Computed values

Q: What does HSE06 give for the (010) facet of orthorhombic MgY₃Ir₃Zn₂ (Amm2, no. 38) (6.1 Å thick film)?
A: The work function Φ is 3.09 eV.

Q: What does GAM give for a sheet of MnPSe4 (C2/m) (1 layer)?
A: The work function Φ is 5.04 eV.

Q: What does r2SCAN+rVV10 give for the (100) facet of monoclinic W₂Mo₈Cr (C2/m, no. 12) (15.3 Å thick film)?
A: The work function Φ is 4.35 eV.

Q: What does r2SCAN give for the (100) facet of orthorhombic Ti₃TaW₄ (Cmm2, no. 35) (7.9 Å thick film)?
A: The work function Φ is 3.82 eV.

Task: estimate the PBEsol result for the (100) facet of monoclinic Ca₂Pd₂Ga (C2/c, no. 15) (14.3 Å thick film).
Answer: work function Φ 3.21 eV

Task: estimate the HSE06 result for the (112̄0) facet of trigonal BaInTeO₆ (P312, no. 149) (8.2 Å thick film).
Answer: work function Φ 7.63 eV

Q: What does r2SCAN give for the (101) facet of Z-phase NbCrN (11.1 Å thick film)?
A: The work function Φ is 4.24 eV.

Task: estimate the rev-vdW-DF2 result for the (101) facet of tetragonal Sc₄Zn (I4/mmm, no. 139) (6.4 Å thick film).
Answer: work function Φ 3.06 eV